Calculated properties

| Formula | Symmetry | Theory | Result |
|---|---|---|---|
| WNi2Rh3 | Cmmm | r2SCAN | lightness in the CIE L*a*b* color space 85; CIELAB a* 1; CIELAB yellow-blue coordinate b* 0.00; C* (CIELAB color) 1 |
| C12H22BN | P21 | r²SCAN+rVV10 | zz component of the B electric-field-gradient tensor in its principal axis system 1.81 ×10²¹ V/m²; ηQ(B) 0.07; magnitude of e²qQ/h at the B site 1.77 MHz; position of the highest-frequency peak in the boron NQR spectrum 0.888 MHz; zz component of the N electric-field-gradient tensor in its principal axis system -4.97 ×10²¹ V/m²; ηQ(N) 0.06 |
| Mg3WIr4 | P4/mmm | r2SCAN | unscreened Drude plasma energy 2.59 eV; lowest-energy plasmon 19.58 eV; solar-weighted absorptance of an optically thick sample 44 %; visible light transmittance of a 10 nm film 18 %; hyperbolic bandwidth 0.00 eV; mean ε2 over 800–2500 nm (interband only, no Drude term) 40 |
| Tl2PbPo2 | R-3m | r²SCAN+rVV10 | effective mass of electrons 0.17 m₀ |
| BeGeAsP | I212121 | r2SCAN | modulus of rigidity (G) 64.2 GPa; Young's modulus 153 GPa; Poisson coefficient 0.19; ρ 4.19 g cm⁻³; bulk modulus −V(∂P/∂V) 83.7 GPa; universal anisotropy 0.28 |
| Sr2PdGa3Al4 | P-4m2 | r2SCAN | ε″ (interband, 3 eV) 20; ε″ (interband, 5 eV) 5.8 |
| AuNbS2 | P63/mmc | HSE06 | calculated minimum direct energy gap 1.12 eV; calculated band gap with SOC 0.16 eV; calculated SOC-corrected minimum direct gap 1.13 eV |
| Sr2Cu2CoAlO7 | Ima2 | r²SCAN+U | average Bader charge of Sr 1.61 e; average Bader charge of Cu 1.11 e; average Bader charge of Co 1.55 e; average Bader charge of Al 2.56 e; average Bader charge of O -1.37 e |
| Ni6Ir2Ga | P-1 | r2SCAN | absolute local spin moment on Ir including SOC 0.34 Bohr magnetons; total spin magnetization with SOC 3.74 μB per formula unit |
| La3BiTe2 | Immm | r²SCAN+rVV10 | plasma frequency 4.14 eV; r.m.s. Fermi speed 6.47 ×10⁵ m/s; interconnect figure of merit ρλ 19.0 ×10⁻¹⁶ Ω m²; smallest principal plasma frequency 3.96 eV; maximum plasma energy ħω_p 4.29 eV; resistivity scaling figure of merit ρλ for the best axis 18.2 ×10⁻¹⁶ Ω m² |
| NaFeAs2O7 | C2 | HSE06 | calculated minimum direct energy gap 4.23 eV |
| Ra2Mn2OSe2F2 | I4/mmm | r2SCAN | absolute local spin moment on Mn including SOC 4.06 Bohr magnetons |